Task: estimate the optB86b-vdW result for Hf2PSe2 in R-3m.
Answer: mean atomic volume 22 Å^3/atom

Q: What does r2SCAN+U give for a neutral Ni vacancy in inverse spinel NiFe2O4 in Imma?
A: The total magnetic moment change ΔM upon vacancy formation is -4 μB.

Task: estimate the r2SCAN+rVV10 result for a (110)-oriented cubic Li2AuSb surface in No. 216.
Answer: vacuum work function 3.5 eV

Task: estimate the r²SCAN result for monoclinic Mn5Fe2 in No. 15.
Answer: mean atomic volume 13 Å^3/atom